First-principles data

- CaAl$_2$Si$_2$O$_7$(OH)$_2$·H$_2$O [Pnma]: HSE06 hybrid DFT calculated E$_g$^dir 7.11 eV, calculated band-gap energy (incl. SOC) 7.11 eV
- YCr$_6$Si$_6$ [Amm2]: r2SCAN meta-GGA DOS at the Fermi level 0.42 per eV per atom